DFT results

Calculations on Pd6NiAl2 [Fmmm] with r2SCAN+rVV10 (remark: doubtful: it includes the strain energy of another functional's geometry) yield a heat of formation of -0.57 eV atom⁻¹.
Calculations on Cs2KYBr6 [P4/mmm] (P4/mmm order with 67% unlike pairs) with hybrid DFT (HSE06) yield a V/N of 41.8 Å³/atom.
With DFT (PBEsol), we obtain for Mn2P2O7 [P21/c] (remark: doubtful) an electron band mass of 2.89 mₑ.
With r2SCAN+D3(BJ), we obtain for Hf4SnSSe9 [Cm] a calculated Eg^dir of 1.068 eV.
Calculations on La9Ni2Sn3 [P-3m1] with PET-OMat-S (machine-learned potential) yield a V/N of 31.3 Å³/atom.
With AM05, we obtain for CsNa2As [R-3m] (remark: without LO-TO splitting) a top zone-centre optical mode of 199 cm-1.
With DFT (LDA), we obtain for Pt3TeS3Se2 [P3m1] a density of states within about 0.2 eV of the Fermi energy of 0.236 states/eV per atom.
With WC, we obtain for CuIn2Bi [R3m] a density of states within about 0.2 eV of the Fermi energy of 0.438 states/eV per atom and a ⟨vF⟩ of 9.176 10⁵ m/s.
With DFT (r2SCAN), we obtain for Ti6In2N [P4/mmm] a heat of formation of -0.63 eV atom⁻¹.
Calculations on Cu2ZnGeTe4 [I-4] (under 1.5 GPa) with DFT (LDA) yield a calculated bandgap energy of 0.00 eV.
Calculations on Sc2VAsO8 [Amm2] with GW (G0W0@PBEsol) yield a calculated bandgap energy of 5.65 eV.
Calculations on Mg3SnSe2Te2 [R3m] ((11-20) plane strained biaxially by +2.4%) with DFT (PBEsol) yield a V/N of 25.3 Å³/atom.